PET-MAD-S 1.6 (machine-learned potential) predicts that zirconium titanium oxide (ZrTiO₄) (Pmn2₁) (+2% uniaxial strain along [100]) has an E_strain of 3.419 meV per atom and a uniaxial stress (+ tensile, − compressive) of 2.912 GPa.

PET-MAD-S 1.6 (machine-learned potential) predicts that SiGe (R-3m) (+2% uniaxial strain along [11-20]) has an E_strain of 3.166 meV per atom and a uniaxial stress (+ tensile, − compressive) of 2.357 GPa.

DFT (PBEsol) predicts that SnSi₅Ge₆ (P4̄m2) (+1.12% shear strain between [110] and [001]) has an E_strain of 0.528 meV per atom and a σ_shear of 0.670 GPa.

PET-OMAD-S (machine-learned potential) predicts that 3C-SiC (+4.5% shear strain between [001] and [110]) has an E_strain of 14.56 meV per atom and a σ_shear of 10.05 GPa.